First-principles data

Crystal & Space group & Method & Remark & Energy of formation [eV/atom] \\
\hline
Al2 B2 Ni1 & P4/mbm & r2SCAN meta-GGA & - & -0.19 \\
Sr2TiSnO6 & Pmm2 & DFT (PBEsol) & - & -2.76 \\
Au5 Ca1 Ge2 & Immm & r2SCAN meta-GGA & - & -0.27 \\
Ti4Mo3 & Cm & r2SCAN meta-GGA & - & -0.09 \\
Y2PdPtGa4Al8 & I4/mmm & r2SCAN meta-GGA & - & -0.66 \\
ordered BaSn$_{0.5}$Ge$_{0.5}$O$_3$ & P4/mmm & SevenNet-l3i5 (machine-learned potential) & - & -2.13 \\
Hg1 Pb2 Se1 Te2 & I4/mmm & HSE06 hybrid DFT & doubtful: it includes the strain energy of another functional's geometry & -0.32 \\
Ca3 Y1 & P4/nmm & HSE06 hybrid DFT & doubtful: it includes the strain energy of another functional's geometry & 0.03 \\
F6 Li2 V1 & P$\bar{3}$1m & r2SCAN meta-GGA & - & -3.20 \\
Ca5 Cd4 Pd1 & P4/mmm & HSE06 hybrid DFT & doubtful: it includes the strain energy of another functional's geometry & -0.40 \\
CaAuCd3 & I4mm & DFT-LDA & doubtful: it includes the strain energy of another functional's geometry & -0.36 \\
Al3 Cu5 Ru4 & P3m1 & DFT (PBEsol) & - & -0.10 \\
As1 Sn2 Ta6 & P$\bar{6}$2m & r2SCAN meta-GGA & - & -0.08 \\
Co2 Cu3 Mo3 & R32 & r²SCAN-L & doubtful: it includes the strain energy of another functional's geometry & 0.38 \\
Al2 As3 Ga2 N1 & P$\bar{4}$m2 & DFT (PBEsol) & - & -0.24 \\
Fe1 Pt6 W1 & P4/mmm & r2SCAN meta-GGA & - & -0.26 \\